{"formula": "Nb", "sg": "Im-3m", "case": "freestanding 0.23 nm (110) film, conduction along [001] at 300 K, thickness of 1 atomic plane", "xc": "r2SCAN", "remark": "not checked against measurements", "ballistic conductance divided by width (G_b/W) [G₀/nm]": 7.94, "area-normalized ballistic conductance [×10¹⁵ S/m²]": 2.62, "ballistic conductance per unit area relative to bulk": 1.37, "conductivity normalised by its bulk value at the same constant τ": 1.56}
{"formula": "CoSi", "sg": "P213", "case": "freestanding 1.75 nm (100) film, thickness: 32 atomic layers, termination on both faces: Co/Si cut 0.87 Å above the next Co/Si layer, temperature: 300 K, current direction: less conductive in-plane <100>", "xc": "r2SCAN", "remark": "not checked against measurements; magnetic here, unlike the bulk, perhaps spuriously; functionals differ widely on its moments", "ballistic conductance divided by width (G_b/W) [G₀/nm]": 3.25, "area-normalized ballistic conductance [×10¹⁵ S/m²]": 0.144, "ballistic conductance per unit area relative to bulk": 2.19, "conductivity normalised by its bulk value at the same constant τ": 2.17, "percentage of ballistic conductance carried by majority-spin electrons [%]": 43}
{"formula": "CuAl2", "sg": "I4/mcm", "case": "free-standing 3 nm thick (101) film, 48 atomic layers, both faces Al-terminated and cut 0.34 Å above the next Cu layer, 300 K, current along [1-1-1]", "xc": "r2SCAN", "remark": "not checked against measurements", "ballistic conductance per unit width at E − E_F = -0.2 eV [G₀/nm]": 22.3, "ballistic conductance per unit width at E − E_F = -0.1 eV [G₀/nm]": 22.3, "ballistic conductance per unit width at E − E_F = +0.1 eV [G₀/nm]": 21.2, "ballistic conductance per unit width at E − E_F = +0.2 eV [G₀/nm]": 21.9}
{"formula": "TiSi2", "sg": "Fddd", "case": "free-standing 0.64 nm thick (001) film, with a the shortest axis and c the longest, 3 atomic layers, with 5.1 O atoms/nm² adsorbed in an ordered layer on the top face, 300 K, current along [1-10]", "xc": "PBEsol on rescaled r2SCAN geometries", "remark": "not checked against measurements", "ballistic conductance per unit width at E − E_F = -0.2 eV [G₀/nm]": 2.00, "ballistic conductance per unit width at E − E_F = -0.1 eV [G₀/nm]": 1.89, "ballistic conductance per unit width at E − E_F = +0.1 eV [G₀/nm]": 2.97, "ballistic conductance per unit width at E − E_F = +0.2 eV [G₀/nm]": 3.53}